First-principles data

| crystal | case | theory | remark | ΔEB(In 1s, initial state) with respect to the pristine-film In average [eV] |
|---|---|---|---|---|
| amorphous InGaZnO4 of low density (5.53 g/cm³) | In atom (neighbours O at 2.07, 2.10, 2.13, 2.21 and 2.23 Å; nearest metal Ga at 3.09 Å), defect-free, quenched sample 4 | DFT-r2SCAN | not checked against measurements; a learned potential made the glass | -0.10 |